DFT results

DFT-PBEsol predicts that ordered Sr0.25Ca0.75Te (#65) has an enthalpy of formation of -1.67 eV atom⁻¹.

DFT-r2SCAN predicts that TiNbRu4Al2 (#123) has a phonon-limited in-plane resistivity ρab at 300 K of 20.04 μΩ·cm, a phonon-limited resistivity along the c axis at 300 K of 21.67 μΩ·cm, an electron-phonon coupling parameter of 0.276 and an electronic mean free path at T = 300 K of 7.413 nm.